[HSE06 ΔSCF on r2SCAN+rVV10 geometries] SiO2(101) (α-cristobalite, OSiMe3: 2.4 nm⁻², OH: 2.4 nm⁻²), C atom (in a molecule with no bond to the surface; bonded to 2 C and Si) of intact adsorbed SiPh(OMe)3, coverage 0.61 × 10¹⁴ cm⁻² (remark: not checked against measurements; one of several forms of this termination): core-level C 1s binding-energy shift (relative to C bonded to 2 C and Si in gaseous SiPh(OMe)3) = -0.23 eV